DFT results

Ca₂MnTiO₆ in I4/m / r2SCAN+U / crystal density 4.31 g/cm^3
MnIn₂SbO₈ in Cmmm / r2SCAN+U / density of states at the Fermi energy 0.17 per eV per atom
Ba3Pt2Sn4 in C2/m / DFT (r2SCAN) / 11 component of the elastic stiffness tensor in Voigt notation 57.2 GPa / 12 component of the elastic stiffness tensor in Voigt notation 45.9 GPa / 13 component of the elastic stiffness tensor in Voigt notation 33.3 GPa / 22 component of the elastic stiffness tensor in Voigt notation 82.8 GPa / 23 component of the elastic stiffness tensor in Voigt notation 38.4 GPa / 33 component of the elastic stiffness tensor in Voigt notation 71.6 GPa
MnZn₅ in Cmmm / DFT (r2SCAN) / principal component of the electric field gradient at the manganese site 1.52 ×10²¹ V/m² / EFG asymmetry parameter η at the Mn site 0.17 / magnitude of CQ(Mn) 12.1 MHz / max. NQR freq. (Mn) 3.62 MHz
Y2GeBr2 in R-3m / r2SCAN+rVV10 / basal-plane hole effective mass 0.73 m_0 / c-axis hole effective mass 17 m_0
Ti₆CoZn₅ in Immm / DFT (r2SCAN) / per-atom electron population of the occupied Ti(3d) states 3.2 / occupied Ti 3d band centre relative to EF -1.49 eV / per-atom electron population of the occupied Co(3d) states 7.7 / occupied Co 3d band centre relative to EF -2.37 eV / per-atom electron population of the occupied Zn(3d) states 9.9 / occupied Zn 3d band centre relative to EF -7.32 eV
RbK2IBr4 in C2/c / r2SCAN+rVV10 / E_f -1.44 eV/atom
La₂Ti₃O₉ in I23 / DFT (r2SCAN) / dNN(Ti–O) 1.92 Å / dNN(La–O) 2.49 Å
Ni₁₄IrGe in Amm2 / DFT (r2SCAN) / average Bader charge of Ni 0.02 e / average Bader charge of Ir -0.66 e / average Bader charge of Ge 0.33 e
Sr₂CdI₆ in P-31m / DFT (r2SCAN) / Eg (r2SCAN, no SOC) 2.89 eV
Ti₄SnC₂ in R-3m / DFT (r2SCAN) / per-atom electron population of the occupied Ti(3d) states 2.8 / occupied Ti 3d band centre relative to EF -2.28 eV / per-atom electron population of the occupied Sn(5s) states 1.4 / occupied Sn 5s band centre relative to EF -7.80 eV / per-atom electron population of the occupied Sn(5p) states 2.9 / per-atom electron population of the occupied C(2p) states 3.4
SrCa₃Zn in Cm / DFT (r2SCAN) / average volume per atom 38.4 A^3/atom
PbS₂ in I4/mcm / hybrid DFT (HSE06) / theoretical E_gap 0.53 eV
Ag₃Br₃F in Cmcm / r2SCAN+rVV10 / average Bader charge of Ag 0.66 e / average Bader charge of Br -0.42 e / average Bader charge of F -0.72 e
Sc2TiZnN in P4/mmm / DFT (r2SCAN) / 11 component of the elastic stiffness tensor in Voigt notation 269 GPa / 12 component of the elastic stiffness tensor in Voigt notation 43.5 GPa / 13 component of the elastic stiffness tensor in Voigt notation 64.2 GPa / 33 component of the elastic stiffness tensor in Voigt notation 292 GPa / 44 component of the elastic stiffness tensor in Voigt notation 100 GPa / 66 component of the elastic stiffness tensor in Voigt notation 87.7 GPa
ScTiCoRu in P4mm / DFT (r2SCAN) / magnetic moment per atom 0.00 μB/atom
VTe₅ in Cmcm / hybrid DFT (HSE06) / theoretical E_gap 0.00 eV
RbSrVCl6 in P312 / r2SCAN+U+rVV10 shifted to the HSE06 gap / n(0) 1.65 / ε_inf 2.71 / refractive index at 589 nm 1.68 / optical anisotropy Δn in the long-wavelength limit 0.019 / Δn(589 nm) 0.021 / Abbe's number 31
ScRuIn₃ in Pm-3m / DFT (r2SCAN) / interband contribution to ε2 at 0.5 eV 35 / interband contribution to ε2 at 0.75 eV 24 / interband contribution to ε2 at 1 eV 25 / interband contribution to ε2 at 1.25 eV 29 / interband contribution to ε2 at 1.5 eV 25 / interband contribution to ε2 at 2 eV 17
AgPtF₆ in P-1 / DFT (r2SCAN) / shear modulus of elasticity 13.0 GPa / tensile modulus 34.7 GPa / Poisson's ratio 0.33 / crystal density 6.35 g/cm^3 / bulk modulus 34.0 GPa / universal anisotropy index A^U 2.6
Sc₃CoCu in Fmmm / DFT (r2SCAN) / (ρλ)_max (worst transport axis) 28.5 ×10⁻¹⁶ Ω m²
CuCoS₂ in P2₁/m / DFT (r2SCAN) / dNN(Cu–S) 2.15 Å / dNN(Co–S) 2.24 Å
SrCa₂ScSe₄ in P2/m / r2SCAN+rVV10 / plasma frequency ωp 2.85 eV / root-mean-square Fermi velocity 4.74 ×10⁵ m/s / ρλ 29.7 ×10⁻¹⁶ Ω m² / min. plasma freq. 2.65 eV / maximum Drude plasma frequency 3.16 eV / ρλ product along the best axis 24.5 ×10⁻¹⁶ Ω m²
CsPaI6 in R-3m / r2SCAN+SOC / SOC-induced valence-band spin splitting 0.00 meV / linear-in-k valence-band spin-splitting parameter 0.00 eV Å / spin-orbit-induced spin splitting in the conduction band 0.00 meV / spin-splitting coefficient α for conduction electrons 0.00 eV Å
EuPdSi in P2₁3 / DFT (r2SCAN) / volume dependence of the magnetic moment, ∂ln m/∂ln V 0.04 / bulk modulus 80.8 GPa
NbRuP in Pnma / DFT (r2SCAN) / interband contribution to ε2 at 0.5 eV 32 / interband contribution to ε2 at 0.75 eV 30 / interband contribution to ε2 at 1 eV 36 / interband contribution to ε2 at 1.25 eV 37 / interband contribution to ε2 at 1.5 eV 37 / interband contribution to ε2 at 2 eV 31
La₄AsP₂S in Imma / r2SCAN+rVV10 (remark: metallic, and in good metals electrons carry most of the heat) / K/μ 1.67 / compressional wave velocity 5.09 km s⁻¹ / transverse sound velocity 2.94 km s⁻¹ / mean sound velocity vm 3.26 km s⁻¹ / T_Debye 322 K / minimum lattice thermal conductivity κ_min 0.67 W m⁻¹ K⁻¹
NiAuSe2 in P63/mmc / DFT (r2SCAN) / (ρλ)_max (worst transport axis) 146 ×10⁻¹⁶ Ω m²
Ba₂Ca₂Bi₂O in I4/mmm / r2SCAN+rVV10 / average volume per atom 31.0 A^3/atom
Ca₃Ag₂ in P4/mbm / DFT (r2SCAN) / shear modulus of elasticity 13.5 GPa / tensile modulus 35.9 GPa / Poisson's ratio 0.33 / crystal density 3.87 g/cm^3 / bulk modulus 34.3 GPa / universal anisotropy index A^U 0.62
double perovskite Ba₂DyReO₆ / DFT (r2SCAN) / K/μ 2.24 / compressional wave velocity 5.56 km s⁻¹ / transverse sound velocity 2.94 km s⁻¹ / mean sound velocity vm 3.29 km s⁻¹ / T_Debye 399 K / minimum lattice thermal conductivity κ_min 1.1 W m⁻¹ K⁻¹
C₁₀H₂Cl₄F₃NO₂ in P-1 / r2SCAN+rVV10 / average Bader charge of C 0.60 e / average Bader charge of H 0.13 e / average Bader charge of O -1.19 e / average Bader charge of N -1.27 e / average Bader charge of Cl -0.14 e / average Bader charge of F -0.68 e